First-principles data

fcc Pd (100) on top of tetragonal Ba2HfS4 (001) / r2SCAN+rVV10 (remark: this method failed a lab check: work of separation) / ideal work of separation: 1.61 J m-2
bilayer of Ta2PdS6 / r2SCAN+rVV10 / normal stiffness: 63.4 GPa/nm / shear stiffness: 26.0 GPa/nm / interlayer gap between outermost atomic planes: 2.27 Å
cubic ZnSe (110) on top of tetragonal InGaSb2 (100) [zincblende (110)] / r2SCAN+rVV10 / ideal work of separation: 0.347 J m-2 / minimum interfacial distance: 2.57 Å / interface dipole barrier: 0.329 eV
trirutile MgSb2O6 (001)/tetragonal BaSe3 (001) heterostructure / r2SCAN+rVV10 with HSE06 band edges / valence-band offset (MgSb2O6 minus BaSe3): -2.36 eV / conduction-band offset (MgSb2O6 minus BaSe3): -0.947 eV
Immm Sr2PdO3(001) on Pmn21 Ag3PSe4(010) / r2SCAN+rVV10 with HSE06 band edges / valence-band offset (Sr2PdO3 minus Ag3PSe4): 0.480 eV / conduction-band offset (Sr2PdO3 minus Ag3PSe4): 1.18 eV
cubic La2O3 (110) on top of cubic BP (110) / r2SCAN+rVV10 / ideal work of separation: 0.880 J m-2 / minimum interfacial distance: 1.39 Å / interface dipole barrier: -2.04 eV
WSTe on PtSe2 / r2SCAN+rVV10 / interface binding energy: 16.9 meV/Å^2 / interlayer separation: 3.67 Å / interfacial dipole step ΔV: -0.255 eV
a-Al2O3–Al3Sb interface / r2SCAN with HSE06 band edges (remark: a learned potential made the glass; doubtful) / p-type Schottky barrier height: 4.60 eV